DFT results

compound; space group; case; theory; result
HfAs; Fm-3m; spin-orbit: if heavy; the Boltzmann equation for a metal (on r2SCAN's electron-phonon coupling, with PBEsol's spin-orbit correction); "phonon-limited resistivity at 300 K in r2SCAN, with any correction for spin-orbit coupling 46.77 μΩ cm; phonon-limited resistivity at 300 K along the best direction in r2SCAN, with any correction for spin-orbit coupling 46.77 μΩ cm; ratio of the highest to the lowest resistivity by direction in r2SCAN, with any correction for spin-orbit coupling 1.00; mean free path of electrons at 300 K in r2SCAN, with any correction for spin-orbit coupling 2.2 nm; Drude lifetime of the electrons at 300 K in r2SCAN, with any correction for spin-orbit coupling 2.4 fs; resistivity at 300 K of a square wire 8 nm wide in r2SCAN, with any correction for spin-orbit coupling 54.2 μΩ cm"
Zr2Be2Hg; Cmmm; spin-orbit: if heavy; the Boltzmann equation for a metal (on r2SCAN's electron-phonon coupling, with PBEsol's spin-orbit correction); "phonon-limited resistivity at 300 K in r2SCAN, with any correction for spin-orbit coupling 34.65 μΩ cm; phonon-limited resistivity at 300 K along the best direction 32.14 μΩ cm; ratio of the highest to the lowest resistivity by direction 1.22; mean free path of electrons at 300 K in r2SCAN, with any correction for spin-orbit coupling 6.3 nm; Drude lifetime of the electrons at 300 K in r2SCAN, with any correction for spin-orbit coupling 12.7 fs; resistivity at 300 K of a square wire 8 nm wide in r2SCAN, with any correction for spin-orbit coupling 46.9 μΩ cm"
Zr4RhSi; I422; spin-orbit: if heavy; phonons alone in r2SCAN, at 300 K; "phonon-limited resistivity at 300 K in r2SCAN, with any correction for spin-orbit coupling 92.66 μΩ cm; mean free path of electrons at 300 K in r2SCAN, with any correction for spin-orbit coupling 2.6 nm"
BaInSn; P3m1; spin-orbit: if heavy; the Boltzmann equation for a metal (on r2SCAN's electron-phonon coupling, with PBEsol's spin-orbit correction); "phonon-limited resistivity at 300 K in r2SCAN, with any correction for spin-orbit coupling 96.95 μΩ cm; phonon-limited resistivity at 300 K along the best direction 91.50 μΩ cm; ratio of the highest to the lowest resistivity by direction 1.20; mean free path of electrons at 300 K in r2SCAN, with any correction for spin-orbit coupling 3.2 nm; Drude lifetime of the electrons at 300 K in r2SCAN, with any correction for spin-orbit coupling 5.1 fs; resistivity at 300 K of a square wire 8 nm wide in r2SCAN, with any correction for spin-orbit coupling 125.6 μΩ cm"